Simulation summary

Q: What does r2SCAN+rVV10 give for Rb3Cu5Se5 (space group C2221)?
A: The ΔH_f is -0.58 eV atom⁻¹.

Task: estimate the r2SCAN+rVV10 result for W2LaTlO8 (space group C2/c, #15).
Answer: ΔH_f -2.62 eV atom⁻¹

Task: estimate the HSE06 result for Sn2MgO5 (space group C2/c, #15).
Answer: ΔH_f -1.92 eV atom⁻¹

Task: estimate the HSE06 result for Mo2Rb3N5 (space group R-3c, #167).
Answer: ΔH_f -0.34 eV atom⁻¹

Q: What does r²SCAN give for Sn2ZnBeAs4 (space group I-4, #82)?
A: The ΔH_f is -0.25 eV atom⁻¹.

Q: What does r2SCAN+U give for V2Ti2CrO8 (space group P1, #1)?
A: The ΔH_f is -2.78 eV atom⁻¹.

Q: What does HSEsol give for BiZrNbO6 (space group Pna21)?
A: The ΔH_f is -2.66 eV atom⁻¹.

Q: What does r²SCAN give for NaCuO (space group C2/m)?
A: The ΔH_f is -1.04 eV atom⁻¹.